{"compound": "hafnium orthosilicate (HfSiO4)", "space_group": "I41/amd, no. 141", "system": "La–H defect pair (La_Hf–H_i), global-minimum configuration found for each charge state", "method": "HSE06", "remark": "the supercell may bias an open shell's anisotropy; not checked against measurements", "thermodynamic transition level ε(+2/+1) relative to the valence band maximum at a hydrostatic volumetric strain of -1.5% [eV]": 0.144, "thermodynamic transition level ε(+2/+1) relative to the valence band maximum at a hydrostatic volumetric strain of +1.5% [eV]": 0.191, "defect level E(+2/+1) − E_v, (001) biaxial strain of -2% [eV]": 0.220, "CTL (+2/+1) from the valence band edge at -1% strain, [100] uniaxial loading, most favourable orientation [eV]": 0.166, "CTL (+2/+1) from the valence band edge at +1% strain, [100] uniaxial loading, most favourable orientation [eV]": 0.141}
{"compound": "wurtzite AlN", "space_group": "P63mc", "system": "Mg on Al's site next to Zr on Al's site, in its lowest form at each charge", "method": "HSE06", "remark": "not checked against measurements", "thermodynamic transition level ε(0/-1) relative to the valence band maximum at a hydrostatic volumetric strain of -1.5% [eV]": 5.052, "thermodynamic transition level ε(0/-1) relative to the valence band maximum at a hydrostatic volumetric strain of +1.5% [eV]": 4.992, "defect level E(0/-1) − E_v, (001) biaxial strain of -2% [eV]": 5.328, "defect level E(0/-1) − E_v, (001) biaxial strain of +2% [eV]": 4.736, "CTL (0/-1) from the valence band edge at -1% strain, [100] uniaxial loading, most favourable orientation [eV]": 5.072, "CTL (0/-1) from the valence band edge at +1% strain, [100] uniaxial loading, most favourable orientation [eV]": 4.969}